- HfZr2TiN4 in P4/mmm, W substituting for Zr, 12.5% W: PW91 density of states within about 0.4 eV of the Fermi energy 0.384 states/eV per atom
- Li-Mg-Hg compound Li3Mg3Hg2 in P-6m2, No. 187: RPBE+D3 (remark: doubtful) density of states within about 0.4 eV of the Fermi energy 0.335 states/eV per atom
- delta′-NbN in P63/mmc, No. 194, Ta_Nb, substitution level 1/18: DFT (PBE) density of states within about 0.4 eV of the Fermi energy 0.210 states/eV per atom
- TaNb4CN4 in P-6m2: DFT (PBE) density of states within about 0.4 eV of the Fermi energy 0.292 states/eV per atom
- C1 Ge1 Si2 in R3m, No. 160, C_Ge^{0}, periodic cell with 28 atoms: PBE+D3 density of states within about 0.4 eV of the Fermi energy 0.218 states/eV per atom
- Mo3VS8 in Pmm2: GFN1-xTB (tight binding) (remark: doubtful: it relaxed to a cell whose proportions differ from the given one's by over 8%) density of states within about 0.4 eV of the Fermi energy 0.460 states/eV per atom, Voigt–Reuss–Hill shear modulus 19.45 GPa, isotropic Young's modulus in the Voigt–Reuss–Hill (VRH) scheme 51.45 GPa, largest normal-mode wavenumber at the simulation cell's Brillouin-zone center 407.8 cm⁻¹, Poisson's ratio νH in the Hill approximation 0.322
- orthorhombic NiGe in Pnma: DFT (r2SCAN) density of states within about 0.4 eV of the Fermi energy 0.292 states/eV per atom
- Nb4RuAlC2 (niobium ruthenium aluminum carbide) in P-3m1, No. 164, B_C (site 1 of 3), x_B = 25%: DFT-LDA (remark: doubtful: the average over energy may be far from the value at the Fermi level itself, and can even change the other way) density of states within about 0.4 eV of the Fermi energy 0.479 states/eV per atom
- ordered Sn0.25Ge0.75 in P-4m2, No. 115: DFT-LDA density of states within about 0.4 eV of the Fermi energy 0.048 states/eV per atom
- ordered In0.5Ga0.5Sb in R3m, No. 160, Te_Sb (next to 4 In), x_Te = 25%: DFT (PBE) (remark: doubtful) density of states within about 0.4 eV of the Fermi energy 0.336 states/eV per atom
- La-Ir-In compound LaIrIn5 in P4/mmm, No. 123: DFT (r2SCAN) density of states within about 0.4 eV of the Fermi energy 0.358 states/eV per atom
- Laves phase CsBi2, Pb_Bi, substitution level 1/16: DFT (PBEsol) (remark: doubtful) density of states within about 0.4 eV of the Fermi energy 0.357 states/eV per atom